First-principles data

Tl2ReTc3O16 (thallium rhenium technetium oxide) (P-1); r2SCAN+rVV10; density: 5.33 g/cm³; energy above competing phases: 16 meV/atom; cohesive energy: 4.97 eV/atom
KCu2O2 (potassium copper oxide) (I41/amd); r²SCAN; density: 4.00 g/cm³; energy above competing phases: 86 meV/atom; cohesive energy: 3.74 eV/atom; states at Fermi level: 0.51 per eV per atom
Li2Cr2O7 (lithium chromium oxide) (P-3); r2SCAN+rVV10; density: 3.18 g/cm³; energy above competing phases: 77 meV/atom; cohesive energy: 4.72 eV/atom
Ta4Mo2Ni16Ge7 (tantalum molybdenum nickel germanide) (I4/mmm); r²SCAN; density: 10.81 g/cm³; energy above competing phases: 18 meV/atom; cohesive energy: 5.29 eV/atom; states at Fermi level: 0.73 per eV per atom
BiIn4Te3 (bismuth indium telluride) (R-3m); r2SCAN+rVV10; density: 7.32 g/cm³; energy above competing phases: 41 meV/atom; cohesive energy: 2.86 eV/atom; states at Fermi level: 0.30 per eV per atom
Ti2FeCo3GaGe (P3m1); r²SCAN; density: 7.35 g/cm³; energy above competing phases: 225 meV/atom; cohesive energy: 4.63 eV/atom; states at Fermi level: 0.56 per eV per atom
GdHg8P15 (gadolinium mercury phosphide) (P3m1); r2SCAN+rVV10; density: 6.84 g/cm³; energy above competing phases: 138 meV/atom; cohesive energy: 2.67 eV/atom; states at Fermi level: 0.02 per eV per atom
RbLa3Hf4Sb2Te2O24 (P1); r²SCAN; density: 7.13 g/cm³; energy above competing phases: 37 meV/atom; cohesive energy: 5.94 eV/atom
LaPaC2 (lanthanum protactinium carbide) (R-3m); r2SCAN+rVV10; density: 9.01 g/cm³; energy above competing phases: 71 meV/atom; cohesive energy: 6.99 eV/atom; states at Fermi level: 0.49 per eV per atom
Pt4Zn3Ge4 (platinum zinc germanide) (R-3m); r²SCAN; density: 11.25 g/cm³; energy above competing phases: 26 meV/atom; cohesive energy: 4.28 eV/atom; states at Fermi level: 0.30 per eV per atom
Bi2SnO4 (I4/mmm); optB86b-vdW; density: 7.89 g/cm³; energy above competing phases: 374 meV/atom; states at Fermi level: 0.49 per eV per atom
CdAs2O6 (P-31m); r2SCAN+rVV10; density: 6.03 g/cm³; cohesive energy: 4.20 eV/atom
Ca2Pd6B (Fm-3m); r²SCAN; density: 8.46 g/cm³; cohesive energy: 4.58 eV/atom; states at Fermi level: 0.21 per eV per atom
CsNO2 (P3121); r²SCAN; density: 3.61 g/cm³; cohesive energy: 3.76 eV/atom; vs experimental value: CsNO2 (cubic, Pm-3m): density 3.5 g/cm³
Ga2GeAs2 (R3m); r²SCAN; density: 5.27 g/cm³; energy above competing phases: 17 meV/atom; cohesive energy: 3.41 eV/atom
Sc2Tc3Ge (P63/mmc); r²SCAN; density: 7.55 g/cm³; energy above competing phases: 37 meV/atom; cohesive energy: 5.58 eV/atom; states at Fermi level: 0.57 per eV per atom
Zr2Be2I (zirconium beryllium iodide) (P63/mmc); r²SCAN; density: 6.02 g/cm³; cohesive energy: 4.45 eV/atom; states at Fermi level: 0.555 per eV per atom
Li2CaAl4Te8 (P-4); r²SCAN; density: 3.92 g/cm³; energy above competing phases: 65 meV/atom; cohesive energy: 3.35 eV/atom
Ti2FeCo (Fm-3m); r²SCAN; density: 6.60 g/cm³; energy above competing phases: -1 meV/atom; cohesive energy: 5.01 eV/atom; states at Fermi level: 0.44 per eV per atom
intermetallic Li4Au (I4/m); r2SCAN+rVV10; density: 4.73 g/cm³; energy above competing phases: 7 meV/atom; cohesive energy: 2.34 eV/atom; states at Fermi level: 0.34 per eV per atom
TlBa2TaNb2O10 (Cmcm); r²SCAN; density: 6.77 g/cm³; energy above competing phases: 12 meV/atom; cohesive energy: 6.41 eV/atom
TiO2 (C2/m); r2SCAN+U; density: 3.64 g/cm³; energy above competing phases: 44 meV/atom; vs experimental value: TiO2 (rutile, P42/mnm): density 4.25 g/cm³ (synthetic)
BaY2SnOS (P4/nmm); r2SCAN+rVV10; density: 5.28 g/cm³; energy above competing phases: 45 meV/atom; cohesive energy: 5.62 eV/atom; states at Fermi level: 0.11 per eV per atom
Ba7InV16O40(SeO3)8 (Pmn21); r²SCAN; density: 4.35 g/cm³; cohesive energy: 5.33 eV/atom; states at Fermi level: 0.071 per eV per atom
AgSnBr3 (silver tin bromide) (R3c); r2SCAN+rVV10; density: 4.98 g/cm³; energy above competing phases: 39 meV/atom; cohesive energy: 2.85 eV/atom
Pb4MgSe5 (lead magnesium selenide) (C2/m); r2SCAN+rVV10; density: 7.60 g/cm³; energy above competing phases: 29 meV/atom; cohesive energy: 3.57 eV/atom
AgScZrTiTe6 (P1); r²SCAN; density: 5.51 g/cm³; energy above competing phases: 54 meV/atom; cohesive energy: 3.97 eV/atom; states at Fermi level: 0.05 per eV per atom
Ac4Pd2ThTe8 (actinium palladium thorium telluride) (I-4); r2SCAN+rVV10; density: 7.92 g/cm³; energy above competing phases: 58 meV/atom; cohesive energy: 4.94 eV/atom
intermetallic Hf3Zn5 (R-3m); r²SCAN; density: 10.80 g/cm³; energy above competing phases: 29 meV/atom; cohesive energy: 3.55 eV/atom; states at Fermi level: 0.41 per eV per atom
LiBa2YH4O2 (I4/mmm); r²SCAN; density: 4.54 g/cm³; energy above competing phases: 182 meV/atom; cohesive energy: 3.96 eV/atom
Pb17PdTi6O36 (Cm); r2SCAN+rVV10; density: 8.23 g/cm³; energy above competing phases: 140 meV/atom; cohesive energy: 4.87 eV/atom
MgHf15C8N8 (P1); DFT-LDA; density: 13.09 g/cm³; energy above competing phases: 23 meV/atom; states at Fermi level: 0.17 per eV per atom